Computed values

Task: estimate the r2SCAN+rVV10 result for monoclinic Ba₃Sr₂CaTe₆ (C2/m) (temperature: 300 K).
Answer: 3rd-order/2nd-order force ratio in percent for thermal displacements with classical statistics 20, percent 4-phonon contribution to τ⁻¹ of heat-carrying phonons 11 and coherences' conductivity κC as a percentage of total lattice thermal conductivity 5

Q: What does r2SCAN+U give for tetragonal MnHf(AsO₄)₂ (I-4m2) (temperature: 600 K)?
A: The 3rd-order/2nd-order force ratio in percent for thermal displacements with classical statistics is 21, the percent 4-phonon contribution to τ⁻¹ of heat-carrying phonons is 11 and the coherences' conductivity κC as a percentage of total lattice thermal conductivity is 15.